Relaxed structures from a DFT study of Ti on Al's site at the threading screw (c-type) dislocation in AlN (P63mc)

They can include metastable forms and reference structures, such as a clean host or a free molecule. Learned potentials proposed many of the starting structures, and made any amorphous part.

The defect in the dipole's cell (Al335N336Ti, net moment 1 μB), relaxed in r2SCAN:
672
Lattice="17.0646 -18.8737 2.4891 20.2065 18.8737 -2.4891 0 0 9.9566" pbc="T T T"
N 26.641 11.682 -1.418
N 15.832 14.336 -1.357
N 17.375 11.672 -1.345
N 20.454 11.694 -1.216
N 23.548 11.694 -1.24
N 18.899 14.41 -1.13
N 21.998 14.406 -1.067
Al 14.233 9.877 -1.026
Al 26.671 9.881 -0.868
Al 15.804 7.215 -0.821
Al 17.351 9.883 -0.772
Al 15.793 12.546 -0.849
N 20.436 17.114 -0.831
Al 25.118 7.191 -0.728
Al 20.451 9.891 -0.656
Al 23.559 9.891 -0.688
Al 25.114 12.58 -0.68
Al 18.902 7.189 -0.641
Al 22.009 7.193 -0.607
Al 18.892 12.591 -0.642
Al 22.001 12.588 -0.585
Al 17.325 15.287 -0.564
Al 17.352 4.5 -0.546
Al 23.573 4.497 -0.485
Al 20.458 4.497 -0.446
Al 20.44 15.284 -0.419
Al 18.911 1.807 -0.212
Al 22.022 1.806 -0.188
N 31.15 1.874 -0.122
N 4.911 4.506 -0.118
Al 1.789 0.887 0.062
Al 4.889 0.883 0.075
Al 35.941 0.887 0.088
N 7.978 4.609 0.092
Al 14.129 -0.924 0.207
Al 23.547 -0.882 0.161
Al 7.933 0.926 0.243
Al 32.731 0.936 0.173
N 9.332 2.068 0.167
N 32.815 4.521 0.169
N 28.024 -2.057 0.298
Al 26.61 -0.91 0.385
N 9.597 7.197 0.404
Al 15.774 -3.579 0.502
Al 6.449 3.593 0.473
N 11.154 9.877 0.549
N 11.068 -4.498 0.6
Al 25.091 -3.596 0.571
N 11.159 4.494 0.589
N 29.782 -4.531 0.673
Al 29.707 -1.303 0.738
Al 11.062 1.494 0.67
N 29.676 4.498 0.685
Al 12.67 -3.528 0.827
Al 7.976 6.341 0.807
N 12.71 7.193 0.762
Al 26.608 -6.349 0.912
Al 31.299 3.533 0.853
Al 9.445 3.764 0.879
N 28.184 7.197 0.893
N 14.26 9.884 0.876
Al 28.112 -3.754 1.006
N 31.463 -1.927 1.009
N 12.874 1.953 1.043
N 26.631 9.88 1.031
N 15.807 12.589 1.047
N 7.974 -4.486 1.052
N 14.284 4.545 1.102
N 15.819 7.201 1.079
N 17.362 9.894 1.127
Al 11.131 -6.283 1.178
N 9.556 -1.74 1.216
N 26.604 4.509 1.171
Al 11.117 6.294 1.168
N 25.076 7.197 1.168
N 20.449 9.897 1.245
N 23.538 9.9 1.213
N 25.087 12.597 1.222
Al 9.572 -8.989 1.32
Al 29.743 -6.319 1.27
N 4.894 -4.475 1.337
Al 29.778 6.282 1.281
N 18.903 7.18 1.259
N 21.994 7.186 1.294
Al 12.674 8.986 1.318
N 18.901 12.611 1.258
N 21.993 12.605 1.315
N 17.345 15.323 1.331
N 17.35 4.468 1.354
N 23.539 4.481 1.417
Al 8.014 -6.3 1.55
Al 9.562 -3.62 1.508
N 6.421 -1.775 1.518
N 28.051 1.813 1.507
N 20.446 4.472 1.456
Al 28.221 8.987 1.473
Al 14.228 11.675 1.463
N 20.443 15.308 1.48
Al 31.309 -3.652 1.571
N 3.339 -1.767 1.649
N 34.384 -1.732 1.563
N 15.775 1.744 1.59
N 25.041 1.778 1.633
Al 12.706 3.673 1.561
Al 14.238 6.336 1.578
Al 15.79 8.998 1.618
N 18.886 1.766 1.689
N 21.985 1.769 1.714
Al 28.177 3.677 1.688
Al 26.653 6.319 1.665
Al 25.101 8.992 1.727
Al 17.339 11.686 1.732
Al 26.649 11.655 1.665
Al 15.771 14.381 1.694
Al 17.338 6.292 1.819
Al 18.894 8.988 1.799
Al 21.998 8.993 1.839
Al 23.548 11.689 1.838
Al 6.461 -3.609 1.908
Al 15.776 3.602 1.923
Al 20.446 6.293 1.926
Al 23.551 6.301 1.884
Al 20.44 11.692 1.86
Al 18.873 14.393 1.946
N 17.313 -0.932 2.006
N 20.44 -0.924 2.009
N 1.79 0.928 1.962
N 4.894 0.93 1.98
N 35.94 0.94 1.982
Al 25.1 3.618 2.012
Al 21.99 14.384 2.009
Al 3.348 -3.598 2.059
N 14.104 -0.978 2.127
N 23.553 -0.928 2.067
N 7.939 0.938 2.107
N 32.73 1.016 2.091
Al 18.887 3.599 2.092
Al 21.995 3.602 2.119
Al 7.876 -0.888 2.216
Al 32.775 -0.906 2.166
Al 10.67 -0.726 2.197
Al 29.278 0.624 2.224
Al 14.141 0.943 2.195
Al 20.424 17.075 2.243
N 18.864 -14.373 2.312
N 18.88 -3.61 2.276
N 21.995 -3.61 2.306
Al 1.784 -0.906 2.349
Al 4.883 -0.911 2.321
N 26.63 -0.922 2.255
Al 35.937 -0.9 2.329
N 15.739 -14.366 2.392
N 15.758 -3.617 2.398
Al 17.322 0.908 2.351
Al 20.433 0.91 2.397
Al 23.52 0.915 2.411
Al 26.498 0.918 2.367
N 10.968 0.99 2.427
N 6.469 3.619 2.378
N 17.314 -11.683 2.501
N 20.426 -11.678 2.478
N 18.876 -8.986 2.52
N 17.323 -6.296 2.498
N 20.434 -6.293 2.452
N 25.107 -3.615 2.474
N 23.522 -11.651 2.604
N 15.767 -8.996 2.628
N 21.982 -8.977 2.559
N 23.549 -6.3 2.558
N 14.197 -11.669 2.675
N 25.099 -9.002 2.744
N 14.21 -6.336 2.693
N 12.641 -3.68 2.732
Al 15.749 -1.768 2.739
Al 18.879 -1.781 2.684
Al 21.992 -1.782 2.716
N 29.719 -1.091 2.705
Al 3.345 1.782 2.655
Al 34.39 1.787 2.721
N 9.551 3.69 2.738
N 31.285 3.719 2.746
N 8.022 6.32 2.707
Al 17.309 -15.291 2.846
Al 20.414 -15.295 2.839
N 26.648 -6.333 2.811
Al 6.428 1.783 2.764
N 12.64 -8.987 2.881
Al 20.434 -4.477 2.933
N 28.182 -3.7 2.879
Al 25.09 -1.782 2.861
Al 14.199 -15.286 2.996
Al 18.873 -12.596 3.02
N 11.068 -11.674 2.986
Al 17.333 -4.477 2.977
Al 23.535 -4.483 3.031
Al 9.49 1.844 3.041
Al 4.903 4.483 2.957
Al 15.771 -12.591 3.115
Al 21.967 -12.59 3.074
Al 17.333 -9.896 3.139
Al 20.426 -9.888 3.108
Al 18.884 -7.183 3.077
Al 21.977 -7.178 3.112
N 11.083 -6.298 3.079
N 11.159 6.27 3.069
Al 23.512 -9.876 3.228
N 9.531 -8.985 3.218
Al 15.792 -7.202 3.195
N 29.777 -6.305 3.17
Al 14.246 -4.536 3.18
Al 28.182 -1.872 3.227
Al 7.974 4.516 3.223
Al 32.892 4.55 3.215
N 29.737 6.317 3.181
N 12.709 8.963 3.219
Al 14.229 -9.886 3.316
Al 25.069 -7.207 3.295
Al 26.598 -4.535 3.323
Al 12.73 -1.957 3.318
Al 31.379 1.979 3.273
Al 12.667 -12.579 3.357
N 9.421 -3.724 3.378
N 28.19 8.996 3.373
N 14.265 11.661 3.362
Al 26.631 -9.888 3.48
Al 12.679 -7.198 3.476
N 7.954 -6.328 3.45
N 31.309 -3.559 3.472
N 12.675 3.518 3.459
N 28.081 3.771 3.539
N 14.253 6.266 3.473
Al 9.564 7.183 3.474
N 15.812 8.969 3.517
Al 11.121 -9.892 3.618
Al 28.185 -7.203 3.594
N 26.605 6.343 3.567
N 25.078 9.001 3.628
Al 11.122 9.874 3.629
N 17.37 11.671 3.628
N 26.631 11.674 3.566
N 15.842 14.358 3.58
Al 11.101 -4.509 3.665
Al 11.074 4.488 3.686
N 17.354 6.264 3.718
N 18.908 8.972 3.698
N 21.996 8.986 3.741
N 23.543 11.703 3.739
Al 9.565 -7.204 3.836
Al 29.725 -4.522 3.76
N 6.423 -3.576 3.817
N 10.963 -1.379 3.796
N 29.633 1.394 3.775
N 15.794 3.559 3.814
Al 29.769 4.536 3.762
N 20.449 6.272 3.826
N 23.536 6.283 3.787
N 20.451 11.694 3.762
N 18.9 14.405 3.849
N 25.081 3.587 3.921
Al 12.664 7.181 3.851
N 21.999 14.409 3.911
N 3.332 -3.57 3.96
N 18.894 3.57 3.99
N 21.991 3.573 4.019
Al 28.22 7.21 3.963
Al 14.228 9.873 3.955
Al 31.104 -1.762 4.148
N 7.899 -0.871 4.063
N 32.772 -0.837 4.079
N 14.135 0.864 4.11
Al 26.661 9.882 4.114
Al 15.794 12.561 4.114
N 20.448 17.112 4.145
Al 7.962 -4.593 4.167
Al 9.284 -2.055 4.202
N 1.782 -0.876 4.249
N 4.873 -0.877 4.221
N 35.938 -0.868 4.224
N 17.32 0.876 4.244
N 26.559 0.888 4.217
Al 14.203 4.482 4.155
Al 15.78 7.185 4.156
Al 17.342 9.878 4.203
N 20.439 0.881 4.296
N 23.533 0.883 4.314
Al 12.473 1.765 4.27
Al 27.973 2.059 4.285
Al 26.613 4.61 4.293
Al 18.888 7.186 4.335
Al 25.09 7.227 4.255
Al 20.444 9.891 4.322
Al 23.548 9.902 4.293
Al 18.89 12.587 4.335
Al 25.112 12.586 4.299
Al 4.892 -4.5 4.415
Al 17.32 4.49 4.43
Al 21.994 7.198 4.372
Al 21.998 12.592 4.394
Al 17.33 15.281 4.418
Al 20.439 4.497 4.532
Al 23.544 4.508 4.494
N 15.816 -1.823 4.635
N 18.908 -1.808 4.584
N 22.025 -1.807 4.617
Al 34.331 -1.786 4.609
N 3.379 1.81 4.555
Al 15.717 1.8 4.61
N 34.479 1.848 4.609
Al 20.443 15.283 4.558
N 17.308 -15.254 4.745
N 20.422 -15.261 4.739
Al 3.333 -1.805 4.734
Al 6.423 -1.809 4.654
N 6.515 1.806 4.666
N 20.452 -4.495 4.834
N 25.163 -1.809 4.764
Al 18.871 1.806 4.76
Al 21.985 1.811 4.799
Al 25.076 1.825 4.77
N 14.191 -15.234 4.89
N 18.876 -12.575 4.92
N 17.341 -4.503 4.877
N 23.572 -4.5 4.935
N 9.699 1.85 4.899
N 4.938 4.497 4.86
N 15.762 -12.564 5.014
N 21.984 -12.572 4.975
N 17.332 -9.89 5.038
N 20.437 -9.882 5.008
N 18.89 -7.191 4.978
N 21.999 -7.187 5.013
Al 1.818 0.887 5.04
Al 17.303 -17.086 5.144
N 23.541 -9.88 5.127
N 15.793 -7.22 5.093
N 14.272 -4.609 5.076
N 28.343 -1.835 5.13
Al 17.358 -0.883 5.079
Al 20.457 -0.883 5.086
Al 23.571 -0.878 5.145
Al 4.93 0.88 5.065
Al 36.002 0.892 5.056
N 31.634 2.155 5.086
N 8.058 4.508 5.114
N 32.93 4.654 5.111
N 12.653 -12.519 5.246
N 14.213 -9.866 5.214
N 25.106 -7.211 5.192
N 26.67 -4.533 5.213
N 12.916 -2.07 5.151
Al 14.313 -0.927 5.232
Al 8.125 0.919 5.172
Al 32.98 0.961 5.207
Al 26.73 -0.89 5.298
Al 18.87 -14.393 5.39
N 26.665 -9.898 5.379
N 12.651 -7.197 5.378
Al 18.897 -3.577 5.355
Al 22 -3.578 5.384
N 9.611 7.184 5.372
Al 15.769 -14.387 5.471
N 11.091 -9.876 5.519
N 28.227 -7.217 5.493
Al 20.439 -6.276 5.531
Al 15.799 -3.594 5.464
Al 6.475 3.575 5.467
N 11.155 9.867 5.528
Al 17.333 -11.693 5.579
Al 20.425 -11.688 5.556
Al 18.886 -8.984 5.597
Al 21.978 -8.978 5.64
Al 17.345 -6.283 5.572
Al 23.539 -6.282 5.638
N 11.089 -4.496 5.566
Al 25.101 -3.583 5.564
Al 11.183 -1.5 5.649
Al 29.968 1.502 5.561
N 11.181 4.491 5.58
Al 14.237 -11.665 5.748
Al 23.512 -11.677 5.692
Al 15.799 -8.997 5.707
N 9.537 -7.194 5.737
N 29.796 -4.532 5.654
N 29.756 4.523 5.653
N 12.707 7.179 5.748
Al 25.079 -8.998 5.823
Al 14.271 -6.344 5.785
Al 9.58 3.52 5.801
Al 8.017 6.285 5.777
Al 26.634 -6.314 5.885
Al 12.802 -3.767 5.861
Al 28.188 -3.597 5.909
Al 31.475 3.798 5.889
N 28.192 7.209 5.865
N 14.262 9.869 5.853
Al 12.68 -8.988 5.959
N 9.371 -1.957 6.015
N 14.274 4.478 6.038
N 26.644 9.901 6.014
N 15.838 12.542 6.015
Al 11.129 -11.668 6.072
Al 11.129 -6.296 6.143
N 7.961 -4.547 6.072
N 28.166 1.912 6.122
N 15.815 7.18 6.052
N 17.369 9.872 6.102
N 31.347 -1.817 6.15
N 12.691 1.733 6.205
N 26.639 4.533 6.194
Al 11.115 6.274 6.159
N 18.908 7.174 6.237
N 25.089 7.204 6.156
N 20.454 9.893 6.224
N 23.545 9.904 6.193
N 18.911 12.6 6.238
N 25.1 12.609 6.198
Al 9.574 -8.986 6.295
Al 29.737 -6.311 6.259
N 4.893 -4.467 6.315
N 17.353 4.471 6.333
Al 29.787 6.305 6.254
N 22.001 7.183 6.274
Al 12.676 8.975 6.298
N 22.002 12.606 6.294
N 17.365 15.306 6.326
N 20.457 4.469 6.434
N 23.559 4.47 6.396
Al 14.239 11.659 6.433
Al 9.54 -3.677 6.535
Al 31.318 -3.662 6.511
N 34.409 -1.757 6.512
N 15.827 1.771 6.514
Al 12.685 3.613 6.494
Al 14.234 6.292 6.532
Al 28.229 8.998 6.451
N 20.458 15.308 6.458
Al 8.008 -6.337 6.552
N 3.355 -1.763 6.635
N 6.47 -1.745 6.55
Al 28.23 3.646 6.631
Al 15.79 8.981 6.592
Al 26.673 11.688 6.643
N 18.91 1.768 6.662
N 22.023 1.768 6.7
N 25.16 1.753 6.667
Al 26.671 6.334 6.665
Al 25.111 9.004 6.709
Al 17.357 11.657 6.711
Al 15.829 14.296 6.699
Ti 29.757 -0.974 6.788
Al 17.341 6.291 6.797
Al 18.901 8.979 6.778
Al 22.005 8.992 6.818
Al 20.451 11.687 6.84
Al 23.56 11.694 6.816
Al 6.467 -3.602 6.887
N 1.822 0.929 6.941
Al 15.785 3.606 6.901
Al 20.452 6.29 6.905
Al 23.562 6.297 6.863
Al 18.896 14.383 6.926
N 17.338 -17.053 7.041
Al 3.352 -3.594 7.042
N 17.358 -0.93 6.984
N 20.467 -0.923 6.988
N 23.593 -0.927 7.042
N 4.941 0.932 6.96
N 36.003 0.942 6.96
Al 25.132 3.612 6.997
Al 22.006 14.385 6.988
N 14.308 -0.943 7.098
N 30.266 0.683 7.116
N 8.148 0.976 7.093
N 32.997 0.968 7.06
Al 18.898 3.6 7.067
Al 22.012 3.601 7.102
N 26.799 -0.952 7.22
Al 8.102 -0.945 7.16
Al 32.886 -0.864 7.156
Al 11.582 0.712 7.183
Al 14.372 0.883 7.208
Al 20.448 17.076 7.222
N 18.884 -14.371 7.29
N 18.895 -3.609 7.256
N 22.008 -3.609 7.284
Al 1.799 -0.905 7.328
Al 4.92 -0.908 7.304
Al 35.955 -0.899 7.299
Al 17.364 0.91 7.325
Al 26.809 0.975 7.304
N 15.777 -14.352 7.37
N 20.443 -6.294 7.431
N 15.781 -3.619 7.37
N 11.276 -1.004 7.412
Al 20.463 0.911 7.374
Al 23.588 0.914 7.388
N 6.491 3.616 7.363
N 17.33 -11.676 7.479
N 20.439 -11.682 7.457
N 18.884 -8.986 7.498
N 21.993 -8.986 7.539
N 17.334 -6.297 7.473
N 23.555 -6.3 7.538
N 25.122 -3.611 7.46
N 23.547 -11.683 7.588
N 14.231 -11.625 7.648
N 15.78 -8.982 7.607
Al 3.373 1.783 7.631
N 25.102 -9.013 7.72
N 14.227 -6.321 7.686
N 12.697 -3.695 7.721
Al 18.907 -1.78 7.666
Al 22.018 -1.779 7.693
Al 6.501 1.766 7.7
Al 34.475 1.796 7.745
N 9.609 3.675 7.707
N 31.332 3.663 7.739
N 8.035 6.33 7.669
Al 17.333 -15.289 7.825
Al 20.434 -15.296 7.817
N 26.651 -6.36 7.777
N 28.198 -3.733 7.806
Al 15.821 -1.785 7.76
Al 25.143 -1.761 7.807
N 12.647 -8.973 7.86
Al 20.445 -4.478 7.911
Al 4.915 4.476 7.939
Al 14.24 -15.265 7.96
Al 18.884 -12.595 7.999
N 11.09 -11.65 7.976
N 11.088 -6.273 8.045
Al 17.347 -4.482 7.952
Al 23.543 -4.48 8.013
Al 12.758 -1.851 8.029
Al 31.426 1.798 7.979
Al 15.786 -12.578 8.089
Al 21.98 -12.6 8.056
Al 17.341 -9.891 8.118
Al 20.433 -9.891 8.087
Al 18.891 -7.184 8.056
Al 21.984 -7.183 8.09
N 11.163 6.291 8.06
Al 23.523 -9.897 8.205
N 9.537 -8.964 8.197
Al 15.805 -7.193 8.182
N 29.778 -6.324 8.158
Al 14.274 -4.519 8.208
Al 8.002 4.53 8.152
Al 32.906 4.509 8.236
N 29.735 6.257 8.156
N 12.713 8.974 8.197
Al 12.718 -12.507 8.347
Al 14.244 -9.86 8.298
Al 25.07 -7.22 8.269
Al 26.607 -4.571 8.267
Al 9.52 1.951 8.291
N 14.27 11.66 8.333
Al 12.683 -7.184 8.45
N 7.994 -6.269 8.447
N 31.419 -3.733 8.393
N 9.572 -3.524 8.433
Al 28.076 -2.031 8.431
N 12.828 3.718 8.363
N 14.294 6.322 8.433
N 28.196 8.975 8.351
Al 26.633 -9.903 8.456
Al 9.566 7.187 8.458
N 15.824 8.986 8.492
Al 11.126 -9.872 8.601
Al 28.186 -7.216 8.577
N 29.821 -1.392 8.609
N 28.209 3.457 8.552
Al 11.147 4.503 8.646
N 26.652 6.267 8.559
N 25.095 8.98 8.607
Al 11.121 9.871 8.607
Al 11.172 -4.493 8.663
Al 29.761 -4.534 8.727
Al 29.811 4.459 8.746
N 17.368 6.273 8.7
N 18.915 8.973 8.679
N 22.003 8.982 8.719
Al 9.582 -7.184 8.827
N 6.453 -3.561 8.778
N 11.287 1.371 8.778
N 15.826 3.573 8.81
N 20.46 6.271 8.804
N 23.552 6.27 8.761
Al 12.681 7.196 8.818
N 3.351 -3.569 8.94
N 25.107 3.563 8.888
N 32.913 -0.851 9.017
N 18.916 3.571 8.966
N 22.012 3.571 9
Al 28.236 7.184 8.953
Al 8.041 -4.485 9.126
Al 31.499 -2.016 9.131
N 8.109 -0.866 9.075
N 14.353 0.866 9.055
Al 9.767 -1.769 9.236
N 1.804 -0.876 9.227
N 4.926 -0.875 9.197
N 35.971 -0.868 9.2
N 17.378 0.876 9.225
N 26.756 0.86 9.229
Al 12.965 2.049 9.188
Al 26.696 4.484 9.242
Al 14.284 4.588 9.155
N 20.468 0.879 9.272
N 23.581 0.873 9.279
Al 4.922 -4.489 9.39
N 3.345 1.812 9.529
Al 6.525 -1.801 9.571
N 18.884 -1.807 9.567
N 22.006 -1.808 9.593
Al 34.399 -1.786 9.614
N 6.435 1.823 9.596
Al 28.315 1.797 9.612
N 34.357 1.819 9.649
N 17.325 -15.253 9.727
N 20.437 -15.26 9.716
Al 3.367 -1.802 9.704
N 15.742 -1.808 9.661
N 25.114 -1.816 9.708
Al 15.823 1.806 9.65
Al 25.159 1.805 9.688
N 20.44 -4.494 9.812
N 14.217 -15.238 9.866
N 18.879 -12.571 9.899
N 17.317 -4.495 9.856
N 23.556 -4.505 9.913
N 12.56 -1.856 9.886
N 15.765 -12.559 9.99
N 21.988 -12.577 9.955
N 17.324 -9.88 10.018
N 20.434 -9.882 9.987
N 18.879 -7.186 9.957
N 21.99 -7.189 9.99
Al 17.336 -17.086 10.127
N 23.536 -9.885 10.102
N 15.767 -7.193 10.079
N 14.194 -4.513 10.099
Al 17.324 -0.881 10.067
Al 20.442 -0.883 10.064
N 12.659 -12.549 10.246
N 14.207 -9.868 10.197
N 25.089 -7.232 10.168
N 26.627 -4.604 10.167
N 12.636 -7.193 10.348
Al 18.883 -3.576 10.333
Al 15.78 -14.38 10.446
Al 18.88 -14.391 10.368
N 26.663 -9.898 10.358
Al 21.989 -3.579 10.363
Al 20.428 -11.689 10.534
N 11.087 -9.889 10.499
N 28.219 -7.222 10.478
Al 20.432 -6.275 10.509
Al 17.332 -11.687 10.557
Al 18.882 -8.981 10.576
Al 21.975 -8.979 10.615
Al 17.333 -6.276 10.555
Al 23.531 -6.288 10.613
Al 14.238 -11.671 10.736
Al 23.516 -11.68 10.661
Al 15.787 -8.983 10.688
N 9.539 -7.192 10.724
Al 25.071 -9.008 10.8
Al 14.229 -6.293 10.758
Al 12.674 -8.985 10.938
Al 11.122 -11.69 11.047
N 17.294 -17.059 12.028
